First-principles data

| compound | space group | method | result |
|---|---|---|---|
| GST415 | Immm, #71 | r2SCAN+rVV10 | per-atom electron population of the occupied Ge(4s) states 1.9; centroid of the occupied Ge 4s PDOS (E_F = 0) -7.96 eV; per-atom electron population of the occupied Ge(4p) states 2.2; per-atom electron population of the occupied Sb(5s) states 1.9; centroid of the occupied Sb 5s PDOS (E_F = 0) -9.38 eV; per-atom electron population of the occupied Sb(5p) states 3.0 |
| La5RhZn2 | Pbam | DFT (r2SCAN) | per-atom electron population of the occupied La(5d) states 2.4; centroid of the occupied La 5d PDOS (E_F = 0) -1.39 eV; per-atom electron population of the occupied La(4f) states 0.2; centroid of the occupied La 4f PDOS (E_F = 0) -1.35 eV; per-atom electron population of the occupied Rh(4d) states 8.2; centroid of the occupied Rh 4d PDOS (E_F = 0) -2.90 eV |
| Y2SnGe2 | Cmmm | DFT (r2SCAN) | per-atom electron population of the occupied Y(4d) states 2.1; centroid of the occupied Y 4d PDOS (E_F = 0) -2.54 eV; per-atom electron population of the occupied Sn(5s) states 1.5; centroid of the occupied Sn 5s PDOS (E_F = 0) -7.08 eV; per-atom electron population of the occupied Sn(5p) states 2.7; centroid of the occupied Sn 5p PDOS (E_F = 0) -2.65 eV |
| YAlSn2 | P4/mmm | DFT (r2SCAN) | per-atom electron population of the occupied Y(4d) states 2.4; centroid of the occupied Y 4d PDOS (E_F = 0) -2.85 eV; per-atom electron population of the occupied Al(3p) states 1.9; centroid of the occupied Al 3p PDOS (E_F = 0) -3.55 eV; per-atom electron population of the occupied Sn(5s) states 1.4; centroid of the occupied Sn 5s PDOS (E_F = 0) -7.31 eV |
| Ni4AuN | C2/c, #15 | DFT (r2SCAN) | per-atom electron population of the occupied Ni(3d) states 8.8; centroid of the occupied Ni 3d PDOS (E_F = 0) -1.82 eV; per-atom electron population of the occupied Au(5d) states 9.7; centroid of the occupied Au 5d PDOS (E_F = 0) -4.78 eV; per-atom electron population of the occupied N(2p) states 4.2; centroid of the occupied N 2p PDOS (E_F = 0) -7.30 eV |
| C16H19N2Sb | P-1, #2 | r2SCAN+rVV10 | per-atom electron population of the occupied Sb(5s) states 1.5; occupied Sb 5s band center relative to the valence band maximum -7.54 eV; per-atom electron population of the occupied Sb(5p) states 2.0; occupied Sb 5p band center relative to the valence band maximum -3.73 eV |
| K4Li2TiGe4O13 | P4nc | DFT (r2SCAN) | per-atom electron population of the occupied Ge(4p) states 1.0; occupied Ge 4p band center relative to the valence band maximum -3.72 eV; per-atom electron population of the occupied O(2p) states 5.1; occupied O 2p band center relative to the valence band maximum -1.86 eV |
| TlBi3O4I2 | Amm2, #38 | DFT (r2SCAN) | per-atom electron population of the occupied Tl(6s) states 1.9; occupied Tl 6s band center relative to the valence band maximum -3.14 eV; per-atom electron population of the occupied Tl(6p) states 0.8; occupied Tl 6p band center relative to the valence band maximum -2.94 eV; per-atom electron population of the occupied Bi(6s) states 1.8; occupied Bi 6s band center relative to the valence band maximum -9.08 eV |